{"compound": "ordered Hg0.4Cd0.6Se", "space_group": "No. 160", "method": "r2SCAN", "theoretical bandgap [eV]": 0.17}